Computed values

HfGeO4 in I-4m2 by r²SCAN => theoretical band gap Eg 3.64 eV